{"formula": "orthorhombic Ga2BPAs2", "sg": "Imm2, no. 44", "case": "biaxial ε_∥ = +1%, (001) plane", "xc": "r²SCAN", "calculated E_g (direct) [eV]": 0.906}